| Formula | Case | Theory | Remark | Result |
|---|---|---|---|---|
| unsupported 6-cation-layer Hf$_{0.5}$Zr$_{0.5}$O$_{2}$ (001) slab cleaved from the antipolar Pbca phase | indexed on a 10.0 × 5.2 × 5.1 Å cell, Hf and Zr in alternate planes, with 2 × (O replaced by NH) on each face per 53 Å² cell | r2SCAN+rVV10 | not checked against measurements; sensitive to the arrangement of H; the k-mesh can miss a band edge | mean ionization potential (IP) of the top and bottom surfaces 6.51 eV; electron affinity χ (two-surface average) 2.78 eV; calculated band gap E$_{g}$ (counting any surface states) 3.7 eV |
| Pca2_1 HfO$_{2}$ (101) slab in vacuum (8 cation layers) | polar axis c, with 1 × (O replaced by 2 Cl) on each face per 36 Å² cell | r2SCAN+rVV10 | the same calculation in HSE06 missed its lab check; it may have no barrier to the lower form; only metastable; the k-mesh can miss a band edge | bulk-referenced IP on the positive side of the polarization 7.80 eV; IP (bulk VBM, P⁻ surface) 9.87 eV |